Q: What does hybrid DFT (HSE06) give for Cu1 Ga3 Y2 Zn4 (P-4m2, No. 115) ((100) in-plane biaxial strain of +2%)?
A: The near-Fermi-level density of states (DOS, window half-width ≈ 0.2 eV) is 0.311 states/eV per atom, the elastic strain energy is 7.077 meV atom⁻¹ and the average of the two in-plane principal stresses (tension taken as positive) is 2.745 GPa.

Task: estimate the rMS-RPBEl result for full-Heusler ZrCo2Ga (Fm-3m, No. 225) ((001) in-plane biaxial strain of -1%).
Answer: near-Fermi-level density of states (DOS, window half-width ≈ 0.2 eV) 0.358 states/eV per atom, average vF 3.694 10⁵ m/s, spin polarization ratio near the Fermi energy 90.93 %, largest local magnetic moment (spin contribution) 0.709 μB, elastic strain energy 2.367 meV atom⁻¹ and average of the two in-plane principal stresses (tension taken as positive) -2.533 GPa

Task: estimate the AM05 result for Fe6 Mn1 (C2/m, No. 12) (+3% strain applied along the [010] axis) (remark: not the ground state; doubtful).
Answer: near-Fermi-level density of states (DOS, window half-width ≈ 0.2 eV) 1.643 states/eV per atom, spin polarization ratio near the Fermi energy -4.89 % and largest local magnetic moment (spin contribution) 1.024 μB

Q: What does DFT-PBEsol give for Fe3 Mn2 Sn3 (Pmmm, No. 47)?
A: The near-Fermi-level density of states (DOS, window half-width ≈ 0.2 eV) is 0.885 states/eV per atom, the spin polarization ratio near the Fermi energy is -19.64 % and the largest local magnetic moment (spin contribution) is 2.712 μB.

Q: What does DFT (r2SCAN) give for Au5 Hf1 Zn4 (P4/mmm, No. 123) ((001) in-plane biaxial strain of -1%)?
A: The near-Fermi-level density of states (DOS, window half-width ≈ 0.2 eV) is 0.359 states/eV per atom and the average of the two in-plane principal stresses (tension taken as positive) is -1.103 GPa.

Q: What does HISS give for As1 Rh1 Zr1 (P4/nmm, No. 129)?
A: The near-Fermi-level density of states (DOS, window half-width ≈ 0.2 eV) is 0.564 states/eV per atom.

Task: estimate the DFT (LDA) result for Co1 Pd2 Si4 Ti2 (P-3m1, No. 164).
Answer: near-Fermi-level density of states (DOS, window half-width ≈ 0.2 eV) 0.574 states/eV per atom

Task: estimate the DFT-PBEsol result for L12 Pt3Ga (Pm-3m, No. 221) (shear strain of +4.5% between the [110] and [001] directions).
Answer: near-Fermi-level density of states (DOS, window half-width ≈ 0.2 eV) 0.646 states/eV per atom, average vF 3.551 10⁵ m/s, elastic strain energy 10.40 meV atom⁻¹ and shear stress τ 5.022 GPa

Task: estimate the HISS+SOC result for SrAuBi (I41md).
Answer: near-Fermi-level density of states (DOS, window half-width ≈ 0.2 eV) 0.230 states/eV per atom

Q: What does DFT-PBEsol give for Pd8 Ta1 Zr1 (Cmmm, No. 65)?
A: The near-Fermi-level density of states (DOS, window half-width ≈ 0.2 eV) is 1.041 states/eV per atom.

Q: What does rMS-RPBEl give for Cu1 Ga1 Te2 (Pm, No. 6) ((001) in-plane biaxial strain of -0.8%)?
A: The near-Fermi-level density of states (DOS, window half-width ≈ 0.2 eV) is 0.043 states/eV per atom.

Q: What does DFT (r2SCAN) give for Co1 Fe1 Ni5 (Imm2, No. 44) (using the FeNi5Pt cell parameters)?
A: The near-Fermi-level density of states (DOS, window half-width ≈ 0.2 eV) is 1.061 states/eV per atom, the spin polarization ratio near the Fermi energy is -72.15 % and the largest local magnetic moment (spin contribution) is 3.020 μB.

Q: What does DFT (r2SCAN) give for Fe1 Nb6 W1 (Amm2, No. 38)?
A: The near-Fermi-level density of states (DOS, window half-width ≈ 0.2 eV) is 0.827 states/eV per atom.

Task: estimate the OFR2 result for Ti2VPt (Ama2).
Answer: near-Fermi-level density of states (DOS, window half-width ≈ 0.2 eV) 0.854 states/eV per atom

Task: estimate the DFT-PBEsol result for Mg5PdIn2 (I4/mmm) (+1% biaxial strain in the (001) plane, other dimensions held) (remark: doubtful).
Answer: near-Fermi-level density of states (DOS, window half-width ≈ 0.2 eV) 0.336 states/eV per atom

Q: What does DFT (r2SCAN) give for Co1 Ni2 Pt1 W2 (P4mm, No. 99)?
A: The near-Fermi-level density of states (DOS, window half-width ≈ 0.2 eV) is 0.757 states/eV per atom, the spin polarization ratio near the Fermi energy is -27.86 %, the polycrystalline shear modulus in the Voigt-Reuss-Hill approximation is 104.1 GPa, the isotropic Young's modulus in the Voigt–Reuss–Hill (VRH) scheme is 274.8 GPa, the elastic stiffness c11 is 480.5 GPa and the elastic stiffness c12 is 142.9 GPa.

Q: What does DFT-PBEsol give for I6 K1 Sc2 (P-31m, No. 162)?
A: The near-Fermi-level density of states (DOS, window half-width ≈ 0.2 eV) is 1.088 states/eV per atom.

Task: estimate the TPSS result for ZnBi2 (P-3m1) (+5.4% shear strain between [1-100] and [0001]) (remark: doubtful: the cells may differ in a second way, such as a distortion that only some of them made, so their differences needn't come from the stated change).
Answer: near-Fermi-level density of states (DOS, window half-width ≈ 0.2 eV) 0.400 states/eV per atom

Q: What does hybrid DFT (HSE06) give for D0a MoNi3 ((001) in-plane biaxial strain of +0.8%)?
A: The near-Fermi-level density of states (DOS, window half-width ≈ 0.2 eV) is 0.459 states/eV per atom, the elastic strain energy is 1.819 meV atom⁻¹ and the average of the two in-plane principal stresses (tension taken as positive) is 3.400 GPa.

Task: estimate the PBEsol+D3(BJ) result for InAl2C (P63/mmc) (at 2 GPa).
Answer: near-Fermi-level density of states (DOS, window half-width ≈ 0.2 eV) 0.134 states/eV per atom

Task: estimate the WC result for NaAuF4 (P4/mmm).
Answer: near-Fermi-level density of states (DOS, window half-width ≈ 0.2 eV) 0.159 states/eV per atom

Task: estimate the DFT (r2SCAN) result for A15 Mo3Ge (at a pressure of 4.5 GPa).
Answer: near-Fermi-level density of states (DOS, window half-width ≈ 0.2 eV) 0.489 states/eV per atom

Task: estimate the vdW-DF-cx result for V1 W7 (P4/mmm, No. 123).
Answer: near-Fermi-level density of states (DOS, window half-width ≈ 0.2 eV) 0.390 states/eV per atom

Task: estimate the DFT-PBEsol result for ZrIrCo4 (F-43m) (+1% uniaxial strain along [001]).
Answer: near-Fermi-level density of states (DOS, window half-width ≈ 0.2 eV) 1.266 states/eV per atom, spin polarization ratio near the Fermi energy -64.28 %, largest local magnetic moment (spin contribution) 1.452 μB, E_MAE (easy axis > 0) 0.072 meV atom⁻¹, uniaxial magnetocrystalline anisotropy constant Ku (positive for easy axis) 0.920 MJ/m³ and orbital magnetic moment of the most magnetic element 0.059 μB